DFT results

Compound, Symmetry, Case, Functional, Remark, ΔEf [eV atom⁻¹]
NaLiTa₂O₆, "R3, rhombohedral", -, DFT (LDA), -, -3.0
La₄SbBi₃, "Pm3̄m, cubic", -, PET-OMAD-S+D3(BJ) (machine-learned potential), -, -0.9
KAgTa2O6, P4/mmm, 2 + 2 superlattice, DFT-r2SCAN, doubtful: it includes the strain energy of another functional's geometry, -2.6
FeCoSb₂PS, "Pm, monoclinic", "m/n superlattice, m = 2, n = 2", PET-OMat-S (machine-learned potential), -, -0.3
GaSbSe₃, "Cc, monoclinic", -, DFT-PBEsol, doubtful: it includes the strain energy of another functional's geometry, -0.3
ScGaIn₂O₆, "P3̄m1, trigonal", "m/n superlattice, m = 2, n = 2", DFT-PBEsol, -, -2.2
Ti₂CoCu, "P4/nmm, tetragonal", -, MS2, doubtful: it includes the strain energy of another functional's geometry, -0.2
ScInO₃, "P6₃/mmc, hexagonal", -, SevenNet-l3i5+D3(BJ) (machine-learned potential), -, -2.6
Ga₆P₅As, "Cm, monoclinic", -, DFT-PBE, doubtful: it includes the strain energy of another functional's geometry, -0.4
FeCoPdPtB₄, "Pm, monoclinic", "m/n superlattice, m = 1, n = 1", DFT (LDA), -, -0.3
HfZrTi₂N₄, "Cm, monoclinic", "m/n superlattice, m = 1, n = 1", DFT (LDA), -, -2.1
NbMoSe₂S₂, "P3m1, trigonal", "m/n superlattice, m = 4, n = 4", PBE+D3(BJ), -, -0.9
Ag₂Cu₄SnAu, "P3m1, trigonal", "m/n superlattice, m = 2, n = 2", PET-OMAD-S (machine-learned potential), -, 0.2
NbAl5, P6322, -, DFT-PBE, doubtful: it includes the strain energy of another functional's geometry, -0.2
Ti₂CoRuPt₂Cu₂, "Pmmm, orthorhombic", "m/n superlattice, m = 1, n = 1", DFT-PBE, doubtful: it includes the strain energy of another functional's geometry, -0.5
CaZrIr4, Pmma, 2 + 2 superlattice, PET-OMAD-S (machine-learned potential), -, -0.5
CoPd₂Ni₂, "R3m, rhombohedral", -, DFT-r2SCAN, doubtful: it includes the strain energy of another functional's geometry, 0.1
TaNbSb₄, "P2/m, monoclinic", "m/n superlattice, m = 1, n = 1", r²SCAN+rVV10, doubtful: it includes the strain energy of another functional's geometry, -0.3
NbWAl₁₀, "P321, trigonal", "m/n superlattice, m = 2, n = 2", PET-MAD-S 1.6 (machine-learned potential), -, -0.2
BaSrMn2O6, P-3m1, 2 + 2 superlattice, DFT-PBE, not the ground state, -2.3
InSbSe2Te, -, sheet, PET-OMat-S+D3(BJ) (machine-learned potential), -, -0.3
Na2Zn3Te4, P-43m, -, PET-OMAD-S (machine-learned potential), -, -0.4
Pd₂SiGe, "P2₁/c, monoclinic", "m/n superlattice, m = 2, n = 2", DFT-PBEsol, -, -0.6
CoNiAg₂Cu₄, "P4/mmm, tetragonal", "m/n superlattice, m = 1, n = 1", DFT-r2SCAN, not the ground state; doubtful: it includes the strain energy of another functional's geometry, 0.2